DFT results

Q: What does r2SCAN meta-GGA give for hexagonal Pd6Sb2P [#189]?
A: The calculated band-gap energy is 0.00 eV.